With r²SCAN, we obtain for KCoFeS2 (C222) a largest atomic magnetic moment of 3.11 μB, a volume magnetization μ0M of 0.00 T and an energetic preference for ferromagnetism over the lowest-lying alternative ordering of -11 meV per magnetic atom.
Calculations on La2Co3O2Se4 (P-4m2) with r²SCAN yield a largest atomic magnetic moment of 2.28 μB, a volume magnetization μ0M of 0.00 T and an energetic preference for ferromagnetism over the lowest-lying alternative ordering of -162 meV per magnetic atom.